Calculations on Mn substituting for Nb in NbCoAl (space group I4mm) (1 in 9) with DFT-HSE06 yield an average DOS within approximately ±0.4 eV of the Fermi level of 0.348 states/eV per atom, a spin polarization ratio near the Fermi energy of -4.26 %, a net μ_spin per cell of 18.78 Bohr magnetons and a largest single-site spin moment (m_max) of 4.056 Bohr magnetons.
With MS-B86bl, we obtain for a Si-for-Al substitution in tetragonal FePdAl2 (space group P4/mmm) (1-in-16 replacement) an average DOS within approximately ±0.4 eV of the Fermi level of 0.246 states/eV per atom.
With DFT-HSE06, we obtain for the (100) facet of tetragonal Zr8Cu (space group I4/mmm) (9.5 Å thin film) an average DOS within approximately ±0.2 eV of the Fermi level of 0.869 states/eV per atom.
With DFT (LDA), we obtain for the (010) facet of orthorhombic CsNa2F3 (space group Immm) (6.9 Å thin film) a theoretical E_gap of 4.56 eV.